Computed values

reaction Ru(Me-amd)2(CO)2* → Ru(CH3NC(CH3)NCH2)(Me-amd)(CO)2* + H* on Ru(0001) precovered with 7.5 O per nm², 1.59 nm² cell, Me-amd: N,N'-dimethylacetamidinate by r2SCAN+rVV10//rev-vdW-DF2 (remark: the same calculation in rev-vdW-DF2 missed its lab check on clean surfaces' barriers) → activation barrier relative to the adsorbed reactant 0.51 eV, saddle-point energy with respect to the gaseous reactant -3.80 eV
reaction Mo(PhMe)2* → Mo(PhMe)* + PhMe* on Mo(110) precovered with 1.1 PhMe per nm², 1.75 nm² cell by rev-vdW-DF2 (remark: this method missed its lab check on clean surfaces' barriers; the barrier may be far too high, as the path may not begin at the reactant's lowest pose; the path may rise further; only an estimate, as no saddle converged) → activation barrier relative to the adsorbed reactant 1.10 eV
the reaction CH3CH2OH* → CH3CHOH* + H* on Rh(111) precovered with 1.9 (Cp) per nm², 1.57 nm² cell by RPBE//rev-vdW-DF2 (remark: the reactant is unbound in this method, so this means little) → activation barrier relative to the adsorbed reactant 0.75 eV
reaction Al(CH3)2Cl* → Al(CH3)Cl* + CH3* on Al-terminated θ-CuAl2(001) precovered with 2.2 Me-amd per nm², 1.83 nm² cell, Me-amd: N,N'-dimethylacetamidinate by rev-vdW-DF2 (remark: this method missed its lab check on clean surfaces' barriers; the layer rearranges into a lower form than its reference; the layer has a lower arrangement that the search missed; the barrier may be too high, as the path starts above the reactants' lowest state; counts from the reactant's rearranged layer; the top may be too high, as its layer is in a higher form than the reactant's) → activation barrier relative to the adsorbed reactant 1.03 eV
the reaction CH3CH(CH3)OH* → CH3CH(CH3)O* + H* on Ir(111) precovered with 1.9 (Cp) per nm², 1.61 nm² cell by r2SCAN+rVV10//rev-vdW-DF2 (remark: the same calculation in rev-vdW-DF2 missed its lab check on clean surfaces' barriers; the layer has a lower arrangement that the search missed) → activation barrier relative to the adsorbed reactant 0.64 eV
CH3C(CH)NCHCH* → CH3CCH* + CHCHN* step on the Ni/Si-terminated NiSi(010) slab (bulk axes ordered b < a < c) by rev-vdW-DF2 (remark: this method missed its lab check) → activation barrier relative to the adsorbed reactant 1.17 eV
reaction Al(acac)(CH3)* → Al(acac)* + CH3* on Al/Cu-terminated η2-CuAl(001) (axes b < c < a), acac: acetylacetonate by rev-vdW-DF2 (remark: this method missed its lab check; the barrier may be too low, as DFT didn't follow the whole path; a much lower path may exist) → activation barrier relative to the adsorbed reactant 1.75 eV
reaction Ni(acac)2* → Ni(CH3C(O)CHC(CH2)O)(acac)* + H* on Al-terminated NiAl(100), acac: acetylacetonate by optB88-vdW//rev-vdW-DF2 (remark: the same calculation in rev-vdW-DF2 missed its lab check) → activation barrier relative to the adsorbed reactant 0.81 eV, saddle-point energy with respect to the gaseous reactant -6.06 eV
surface reaction SiClN(C(CH3)(NCH3))(CH3)(ads) → Me-amd(ads) + SiCl(ads) on CoSi2(110) (Co/Si termination), Me-amd: N,N'-dimethylacetamidinate by r2SCAN+rVV10//rev-vdW-DF2 (remark: the same calculation in rev-vdW-DF2 missed its lab check) → activation barrier relative to the adsorbed reactant 0.31 eV
the reaction HfH(NH2)F* → HfHF* + NH2* on Hf/N-terminated HfN(100) by r2SCAN+rVV10//rev-vdW-DF2 (remark: the same calculation in rev-vdW-DF2 missed its lab check) → activation barrier relative to the adsorbed reactant 1.29 eV
reaction OH* → H* + O* on Ru/Si-terminated CsCl-type RuSi(110) precovered with 10.3 O per nm², 0.97 nm² cell by optB88-vdW//rev-vdW-DF2 (remark: the same calculation in rev-vdW-DF2 missed its lab check on clean surfaces' barriers; the surface itself rearranges; the layer rearranges into a lower form than its reference; the layer has a lower arrangement that the search missed; counts from the reactant's rearranged layer; may include a further rebuilding of the surface; the barrier may be too low, as DFT didn't follow the whole path) → activation barrier relative to the adsorbed reactant 1.17 eV
H–O bond cleavage in adsorbed OH, leaving H* and O*, on RuAl(110) with mixed Al/Ru termination by rev-vdW-DF2 (remark: this method missed its lab check) → activation barrier relative to the adsorbed reactant 0.80 eV